Simulation summary

Ru adatom on a freestanding 2H-MoTe<sub>2</sub> monolayer; rev-vdW-DF2 (remark: the same atoms are lower as another defect; such values missed their lab check); (+1/0) donor level above the valence band: 0.04 eV; donor ionization energy (+1/0): 1.07 eV; (+1/0) charge transition level relative to the vacuum level: -5.04 eV; acceptor ionization energy (0/−1): 0.89 eV; (0/−1) acceptor level below the conduction band: 0.22 eV; (0/-1) charge transition level relative to the vacuum level: -4.19 eV
beta-Si<sub>3</sub>N<sub>4</sub>, (C<sub>N</sub> + B<sub>Si</sub>) complex, minimum-energy configuration at every charge state; DD-r²SCAN (remark: not checked against measurements); (+1/0) donor level above the valence band: 1.78 eV; ∂(ε(+1/0) − E<sub>VBM</sub>)/∂P: -20 meV/GPa; pressure coefficient of E<sub>C</sub> − ε(+1/0): 34 meV/GPa
a vacancy of Se beside a vacancy of Se in the same plane in free-standing monolayer 2H-MoSe2; r²SCAN+rVV10 (remark: the carrier is lower when delocalised; such values missed their lab check); (+1/0) donor level above the valence band: -0.46 eV; donor ionization energy (+1/0): 2.04 eV; (+1/0) charge transition level relative to the vacuum level: -6.04 eV
polar orthorhombic ZrO<sub>2</sub>, N<sub>i</sub> center; r²SCAN with HSE06 band edges (remark: a lower state may be missing; the host's gap may be too narrow); (+3/+1) transition level above the valence band: 1.43 eV; (+3/+1) transition level below the conduction band: 4.07 eV; (+1/0) donor level above the valence band: 2.08 eV; donor ionization energy (+1/0): 3.42 eV; acceptor ionization energy (0/−1): 2.73 eV; (0/−1) acceptor level below the conduction band: 2.77 eV
Hf on W's site beside a vacancy of S in free-standing monolayer 2H-WS2; r²SCAN+rVV10 (remark: depends on the cell's size; such values missed their lab check); (+1/0) donor level above the valence band: -0.22 eV; donor ionization energy (+1/0): 2.19 eV; (+1/0) charge transition level relative to the vacuum level: -6.17 eV
monoclinic HfO2 [P21/c], Mg on Hf's site next to interstitial Cu, in its lowest form at each charge; DFT-HSE06 (remark: not checked against measurements); acceptor ionization energy (0/−1): 3.18 eV; ∂(ε(0/-1) − E<sub>VBM</sub>)/∂P: 6 meV/GPa; pressure coefficient of E<sub>C</sub> − ε(0/-1): -6 meV/GPa
diamond cubic Si, Be<sub>i</sub> center, overall spin moment 0 μB when the defect charge is +2, 1 μB when it is +1; HISS (remark: this method missed its lab check); (+2/+1) double donor level above the valence band: 0.55 eV; (+2/+1) double donor level below the conduction band: 0.87 eV
Zr_Se in free-standing monolayer 1T-ZrSe<sub>2</sub>; DFT-HSE06 (remark: the same atoms are lower as another defect; such values missed their lab check); (+2/+1) double donor level above the valence band: 0.72 eV; (+2/+1) double donor level below the conduction band: 0.49 eV; (+2/+1) charge transition level relative to the vacuum level: -5.46 eV
wurtzite GaN [P6<sub>3</sub>mc], Na<sub>Ga</sub> center; DFT-HSE06 (remark: the host's gap may be too narrow); (+1/0) donor level above the valence band: 0.56 eV; donor ionization energy (+1/0): 2.65 eV; acceptor ionization energy (0/−1): 0.85 eV; (0/−1) acceptor level below the conduction band: 2.37 eV; (−1/−2) double acceptor level above the valence band: 1.17 eV; (−1/−2) double acceptor level below the conduction band: 2.04 eV
4H-SiC [P6<sub>3</sub>mc], B<sub>Si</sub> center, at the h site of Si, total magnetic moment 1 μ_B for q = 0 and 0 μ_B for q = -1; DFT-r2SCAN (remark: this method missed its lab check); acceptor ionization energy (0/−1): 0.04 eV; (0/−1) acceptor level below the conduction band: 2.57 eV [experiment: SiC (4H, P63mc): defect level above the valence band 300 meV (for B, acceptor, shallowest site), defect level above the valence band 285 meV, or 0.285 eV (for B, shallow acceptor)]
interstitially incorporated Al in amorphous CaMgSi<sub>2</sub>O<sub>6</sub>, energetically preferred site of each cell, arithmetic mean over cells; r²SCAN+rVV10 on r²SCAN geometries (remark: not checked against measurements; a learned potential made the glass); (+3/+1) transition level above the valence band: 2.98 eV
alpha-quartz SiO2 [P3221], As on O's site; G0W0@r²SCAN + r²SCAN relaxation energies (remark: the host's gap may be too narrow; not converged with the cell's size; not checked against measurements); (+1/0) donor level above the valence band: 3.57 eV; acceptor ionization energy (0/−1): 6.41 eV